Simulation summary

ZnSnSb2 [I-42d], (110) surface, 4.4 Å film / PBE+D3 (remark: doubtful: it includes the strain energy of another functional's geometry) / γ$_{surf}$: 0.56 J/m^2
Mg2CdZnO4 [R-3m], neutral Mg-on-Cd antisite, 32-atom cell / DFT (PBEsol) / mean outward NN displacement Δr around the defect: -0.119 Å / maximum change in position of a host atom: 0.121 Å
trigonal La$_3$YO$_6$ [P3m1, no. 156], neutral O-site vacancy (V$_{\mathrm{O}}$) (site 5 of 6), 40-atom host supercell, chemical potentials taken from the elemental phases / vdW-DF2 (remark: doubtful: it includes the strain energy of another functional's geometry) / energy of formation: 7.19 eV
Sb4SSe2Te3, Bi substituting for Se (6-fold site) in a sheet, 1 in 4 / r2SCAN+rVV10 (remark: doubtful) / M$_{tot}$ per cell: 1 μB / largest single-site spin moment (m$_{max}$): 0.168 μB
Na3Li3Cl4I2 [P2/m] / HSE06@PBE / calculated minimum direct band gap: 3.969 eV
Ge7Sn2Si [Imm2] / r2SCAN+rVV10 (remark: doubtful: the gap is so narrow that the bands may be crossed or inverted) / calculated band-gap energy: 0.12 eV
Nb3CN2 [P-6m2], neutral B interstitial, 24-atom cell, from the pure elements / DFT (PBE) / energy of formation: -1.24 eV
monoclinic LiSbSe$_2$ [Cm, no. 8], (010) facet, 11.4 Å slab / DFT (PBE) / γ$_{surf}$: 0.12 J/m^2
trigonal ordered In$_{0.5}$Al$_{0.5}$N [P3m1, no. 156], neutral In self-interstitial (In$_{\mathrm{i}}$), supercell of 36 atoms / DFT (PBEsol) / calculated largest gap near E$_F$: 0.303 eV / calculated HOMO-LUMO gap: 0.000 eV [experiment: In0.5Al0.5N (alloy, wurtzite, P63mc): optical gap = 2.56 eV (film, sputtered on sapphire, degenerate n-type 10^20-10^21 cm-3, Burstein-Moss shifted)]
trigonal Ga$_2$AlPAs$_2$ [P3m1, no. 156], neutral As-on-Ga antisite (As$_{\mathrm{Ga}}$) (next to 4 As), supercell of 24 atoms / DFT (PBEsol) / mean outward NN displacement Δr around the defect: 0.130 Å / maximum change in position of a host atom: 0.195 Å
hexagonal titanium nitride (TiN) [P6$_3$/mmc, no. 194], Cl-on-N substitution (Cl$_{\mathrm{N}}$), substituted fraction x = 1/18 / DFT (PBEsol) / near-Fermi-level density of states (DOS, window half-width ≈ 0.4 eV): 0.407 states/eV per atom
orthorhombic ordered Ge$_{0.5}$Sn$_{0.5}$O$_2$ [Cmmm, no. 65] / DFT (PBE) / volume per atom: 11.2 Å³ per atom
Zn2SSe [R3m], As substituting for S, 1 in 7 / DFT (PBEsol) / a-axis lattice constant: 3.910 Å / lattice constant c: 19.03 Å / ⟨d$_{NN}$⟩ (dopant site, 4-fold coordination): 2.397 Å / ΔV$_{atom}$/V$_{atom}$: 1.033 %
rhombohedral Hf$_2$CuAl$_3$ [R$\bar{3}$m, no. 166], neutral Cu-on-Al antisite (Cu$_{\mathrm{Al}}$), supercell of 24 atoms / DFT (PBE) / near-Fermi-level density of states (DOS, window half-width ≈ 0.4 eV): 0.758 states/eV per atom
monoclinic PdNiSi$_2$ [P2$_1$/m, no. 11], (010) facet, 5.1 Å slab / DFT (PBE) / γ$_{surf}$: 1.43 J/m^2
tetragonal ordered Ge$_{0.75}$Sn$_{0.25}$ [P$\bar{4}$m2, no. 115], neutral Ge-site vacancy (V$_{\mathrm{Ge}}$) (next to 4 Ge), supercell of 32 atoms / DFT (r2SCAN) / near-Fermi-level density of states (DOS, window half-width ≈ 0.4 eV): 0.263 states/eV per atom